Computed values

formula  space group  theory  remark  calculated band gap [eV]
NaGeO<sub>5</sub>As  Pna2<sub>1</sub>, orthorhombic  r²SCAN  -  3.29
Sr3Tm2O6  R3  HSE06  4f levels left out  5.03
AlLiS<sub>2</sub>  Pna2<sub>1</sub>, orthorhombic  r²SCANh  -  5.42
MgS<sub>2</sub>O<sub>7</sub>  P-1, triclinic  PBE  -  5.34
Ta<sub>2</sub>LuRbO<sub>7</sub>  I-4m2, tetragonal  HSE06  -  3.66
LuSeF  P4/nmm  r²SCAN  -  1.57
CaRb<sub>2</sub>H<sub>4</sub>  I4/mmm, tetragonal  HSE06  -  4.42
VFe<sub>3</sub>Li<sub>2</sub>O<sub>8</sub>  Imm2, orthorhombic  HSE06  -  2.91
SrLiSb  Pnma, orthorhombic  HSE06  -  1.16
SnAs<sub>2</sub>O<sub>7</sub>  P2<sub>1</sub>/c, monoclinic  r²SCANh  -  4.38
CaGe<sub>2</sub>Cl<sub>4</sub>  P-3m1, trigonal  DD-r²SCANH with spin-orbit coupling  -  1.54
In2TeS  Pm  HSE06  -  1.24
Cd<sub>3</sub>PI<sub>3</sub>  Cmc2<sub>1</sub>, orthorhombic  PBE  -  1.41
S<sub>8</sub>O  Cmc2<sub>1</sub>, orthorhombic  revPBE+D3  -  1.91
K<sub>2</sub>BrCl  I4<sub>1</sub>/amd, tetragonal  HSEsol  -  5.86
NaAsF4  P21212  r²SCAN  -  5.46
BiCs<sub>3</sub>Cl<sub>6</sub>  P2<sub>1</sub>/c, monoclinic  DD-RSH-CAM with spin-orbit coupling  -  5.63
IrSrBa<sub>2</sub>O<sub>6</sub>  R-3, rhombohedral  r²SCAN  -  0.75
Pd<sub>5</sub>CaSiAs<sub>2</sub>  Cmcm, orthorhombic  r²SCAN+rVV10  -  0.00
LiLaCdAs2  P-3m1  HSE06  -  1.09
LiAlSiS4  I-4  DD-RSH-CAM  -  5.42
PtCo<sub>2</sub>MnN  P4/mmm, tetragonal  r²SCAN  -  0.00
WTeO<sub>6</sub>  R-3, rhombohedral  r²SCAN+D4  -  2.48
Sc<sub>2</sub>Si  Pnma, orthorhombic  r²SCAN  -  0.00